At the r²SCAN level, a free-standing 3 nm thick (10-10) film of Pd2Al3 (P-3m1) (25 atomic layers, both faces Al-terminated, 300 K, current along [1-210], by projection on atomic spheres) shows a fraction of the ballistic conductance carried by layer 7 from the top (Al) of 0.9 %, a G_layer/G_total (ballistic, layer 8 from the top, Al/Pd) of 6.1 %, a G_layer/G_total (ballistic, layer 9 from the top, Al/Pd) of 5.8 %, a fraction of the ballistic conductance carried by layer 10 from the top (Al) of 0.9 %, a G_layer/G_total (ballistic, layer 11 from the top, Al/Pd) of 5.9 % and a G_layer/G_total (ballistic, layer 12 from the top, Al/Pd) of 6.2 %.
According to r²SCAN, a substrate-free layer, 0.49 nm thick, parallel to the (0001) plane of NTa2 (P-3m1) (3 atomic layers, Ta termination top and bottom, bulk-truncated d_12(Ta–N) = 1.26 Å, 300 K, I ∥ [11-20], site-projected within atomic spheres) has a fraction of the ballistic conductance carried by layer 1 from the top (Ta) of 44.6 % and a fraction of the ballistic conductance carried by layer 2 from the top (N) of 10.7 %.
At the r²SCAN level, a substrate-free layer, 2.97 nm thick, parallel to the (111) plane of OsSi (Pm-3m) (35-atomic-layer slab, Si termination on both surfaces, 300 K, current ∥ [10-1], atomic-sphere projection) shows a fraction of the ballistic conductance carried by layer 1 from the top (Si) of 1.5 %, a fraction of the ballistic conductance carried by layer 2 from the top (Os) of 8.1 %, a fraction of the ballistic conductance carried by layer 3 from the top (Si) of 1.4 %, a fraction of the ballistic conductance carried by layer 4 from the top (Os) of 5.0 %, a fraction of the ballistic conductance carried by layer 5 from the top (Si) of 1.1 % and a fraction of the ballistic conductance carried by layer 6 from the top (Os) of 4.2 %.
According to r²SCAN, a substrate-free layer, 0.45 nm thick, parallel to the (10-11) plane of Ti (P63/mmc) (thickness 4 atomic layers, titanium outermost on each face, cut 0.37 Å above the subsurface layer, 300 K, current flow in the [1-210] direction, resolved by atomic-sphere projection) (remark: magnetic here, unlike the bulk, perhaps spuriously; very sensitive to the Fermi level) has a fraction of the ballistic conductance carried by layer 1 from the top of 25.0 % and a fraction of the ballistic conductance carried by layer 2 from the top of 25.0 %.